First-principles data

Within r2SCAN, the B–F complex (B$_\text{C}$–F$_\text{C}$) in 4H-SiC (4H polytype, charge +2, on the C site with 4 Si at 1.89 Å and the C site with 4 Si at 1.88 to 1.90 Å) (remark: such values missed their lab check) is found to have an initial-state C 1s binding-energy shift from the perfect crystal (mean over 2 atoms 2.7 Å from the defect's centre) of 1.02 eV, an initial-state C 1s binding-energy shift from the perfect crystal (mean over 2 atoms 3.4 Å from the defect's centre) of 1.15 eV, an initial-state C 1s binding-energy shift from the perfect crystal (one atom 3.8 Å from the defect's centre) of 0.93 eV, an initial-state C 1s binding-energy shift from the perfect crystal (mean over 2 atoms 4.0 Å from the defect's centre) of 1.13 eV and an initial-state C 1s binding-energy shift from the perfect crystal (mean over 2 atoms 4.3 Å from the defect's centre) of 0.89 eV.